Simulation summary

Compound	Symmetry	Method	Maximum site-projected spin moment [μ_B]
CuLiCl3	#36	r²SCAN+D3(BJ)	0.567